Simulation summary

| formula | space group | theory | result |
|---|---|---|---|
| Al4 In2 Y3 | C2/m, #12 | r2SCAN meta-GGA | reflectance at 450 nm 56 %; reflectance at 550 nm 53 %; reflectance at 633 nm 53 %; reflectance at 650 nm 54 % |
| C2 Ge1 Zr3 | P63/mmc, #194 | r2SCAN meta-GGA | occupation n_4d per Zr atom 2.9; occupation n_4s per Ge atom 1.5; centre of gravity of the occupied Ge 4s states with respect to the Fermi energy -8.67 eV; occupation n_4p per Ge atom 2.8; centre of gravity of the occupied Ge 4p states with respect to the Fermi energy -2.71 eV; occupation n_2p per C atom 3.3 |
| Co1 Pt3 | R-3m, #166 | r2SCAN meta-GGA | real part of the dielectric function at 633 nm -18; optical dielectric constant (imaginary part, 633 nm) 21 |
| Fe5 Pt6 V1 | Cmmm, #65 | r2SCAN meta-GGA | E_form -0.42 eV atom⁻¹ |
| Ba1 Mg1 S2 | Pnma, #62 | r²SCAN+rVV10 | mean net atomic charge of Ba from Bader analysis 1.49 e; mean net atomic charge of Mg from Bader analysis 1.67 e; mean net atomic charge of S from Bader analysis -1.58 e |
| K2 Se4 Te1 | C2/m, #12 | r²SCAN+SOC | valence-band spin splitting 0.00 meV; valence-band spin-splitting coefficient α 0.00 eV Å; CB spin splitting 0.00 meV; conduction band spin splitting parameter α_c 0.00 eV Å |
| La3GaSe6 | Cmc21 | r²SCAN+rVV10 | cell volume per atom 29.2 Å^3/atom |
| langasite-type La3Ga5SnO14 | - | r2SCAN meta-GGA | occupation n_5d per La atom 1.1; occupied La 5d band center relative to the valence band maximum -2.10 eV; occupation n_4f per La atom 0.2; occupied La 4f band center relative to the valence band maximum -1.33 eV; occupation n_4s per Ga atom 0.5; occupied Ga 4s band center relative to the valence band maximum -4.98 eV |